Computed values

crystal	theory	result
MoN(10-10) (P63mc)/InVO4(011) (Cmcm) stack	r²SCAN+rVV10	shortest distance across 2.00 Å; interface dipole -0.36 eV
P6/mmm AlB2(0001) on R-3 ZnTiO3(0001)	r²SCAN+rVV10	shortest distance across 1.88 Å; interface dipole 1.17 eV
Zn(0001) (P63/mmc)/InSbS3(001) (Pnma) stack	r²SCAN+rVV10	shortest distance across 2.56 Å; interface dipole -0.17 eV
Pm-3m CoAl(110) on P63mc CdSe(11-20)	r²SCAN+rVV10	shortest distance across 2.35 Å; interface dipole 0.33 eV
Fm-3m CaSe(100) on Fd-3m MgAl2O4(100)	r²SCAN+rVV10	shortest distance across 2.18 Å
HfH2(101) (I4/mmm)/CuBSe2(110) (I-42d) stack	r²SCAN+rVV10	shortest distance across 2.24 Å; interface dipole -0.70 eV
Ccce AuSn4(001) on R-3m CdCl2(0001)	r²SCAN+rVV10	shortest distance across 3.64 Å; interface dipole 0.08 eV
P63/mmc Ti2AlC(0001) on P4/nmm AgLaOS(001)	r²SCAN+rVV10	shortest distance across 2.40 Å; interface dipole 2.39 eV
Ti8C5(0001) (R-3m)/Ca3WO6(001) (P21/c) stack	r²SCAN+rVV10	shortest distance across 1.94 Å; interface dipole 2.41 eV
I41/amd YSi2(001) on P-4m2 Ga2AsP(001) [zincblende (100)]	r²SCAN+rVV10	shortest distance across 2.35 Å; interface dipole 0.37 eV
Sr3SnO(110) (Pm-3m)/LaAlO3(110) (Pm-3m) stack	r²SCAN+rVV10	shortest distance across 2.45 Å; interface dipole -1.06 eV
YPd3(100) (Pm-3m)/GeTe(100) (Fm-3m) stack	r²SCAN+rVV10	shortest distance across 2.67 Å; interface dipole 0.34 eV
ScRh3(110) (Pm-3m)/Dy2O3(110) (Ia-3) stack	r²SCAN+rVV10	shortest distance across 2.06 Å; interface dipole 1.82 eV
VIr3(100) (Pm-3m)/Li2PdO2(001) (Immm) stack	r²SCAN+rVV10	shortest distance across 1.92 Å; interface dipole 2.31 eV
Cmcm Y3Ge4(001) on P-3m1 MgAl2C2(10-11)	r²SCAN+rVV10	shortest distance across 2.55 Å; interface dipole -0.05 eV
BeS(110) (F-43m)/SiO2(110) (I-42d) stack	r²SCAN+rVV10	shortest distance across 1.47 Å
ZrN(100) (Fm-3m)/IrF3(01-12) (R-3c) stack	r²SCAN+rVV10	shortest distance across 2.20 Å; interface dipole -5.22 eV
NiSb2(010) (Pnnm)/HfZrO4(001) (P-1) [baddeleyite (001)] stack	r²SCAN+rVV10	shortest distance across 2.14 Å; interface dipole 0.26 eV
NiF2(110) (P42/mnm)/CuRhO2(10-14) (R-3m) stack	r²SCAN+rVV10	shortest distance across 1.89 Å
YPt2(110) (Fd-3m)/Rb2CaH4(001) (I4/mmm) stack	r²SCAN+rVV10	shortest distance across 1.68 Å; interface dipole 3.35 eV
Pd3B(001) (Pnma)/SiC(110) (F-43m) stack	r²SCAN+rVV10	shortest distance across 1.54 Å; interface dipole -0.25 eV
Co2Al9(001) (P21/c)/GaSb(100) (F-43m) stack	r²SCAN+rVV10	shortest distance across 2.36 Å; interface dipole -0.59 eV
Ni2Si(100) (Pnma)/BiS2(10-1) (C2/m) stack	r²SCAN+rVV10	shortest distance across 2.17 Å; interface dipole -0.03 eV
MoC(11-20) (P-6m2)/Ag2ZnSnS4(103) (I-42m) stack	r²SCAN+rVV10	shortest distance across 1.76 Å; interface dipole -1.41 eV